First-principles data

| Formula | Symmetry | Theory | Result |
|---|---|---|---|
| Ga2GeSe | P-4m2 | the study of doping limits (r2SCAN+rVV10, against HSE06's band edges) | p-type doping limit above the VBM 0.00 eV; n-type doping limit below the CBM 0.061 eV |
| Bi₃SbS₆ | P2₁/m, No. 11 | the study of doping limits (r2SCAN+rVV10, against HSE06's band edges) | p-type doping limit above the VBM 0.55 eV |
| Zr₄Sr₃BaO₁₂ | Pm, No. 6 | the study of doping limits (r2SCAN, against HSE06's band edges) | p-type doping limit above the VBM 1.14 eV |
| AlLaCaO₄ | Cmcm, No. 63 | the study of doping limits (r2SCAN, against HSE06's band edges) | p-type doping limit above the VBM 1.35 eV; n-type doping limit below the CBM 0.40 eV |